Calculations on Zr in place of Co at the interface of CoSi2(001) on Si(001), sevenfold (1.69×10¹⁴ per cm²) with DFT-r2SCAN (remark: another sort of site lies lower; a lone dopant may differ; an idealized interface; this method failed its lab check) yield an n-type Schottky barrier height of 0.21 eV and a ΦBp of 0.56 eV.
With r²SCAN+rVV10, we obtain for P-6m2 ZrTe(10-10) on I-42d CuInS2(110) (remark: this method failed a lab check: work of separation) a work of separation W_sep of 0.36 J/m2.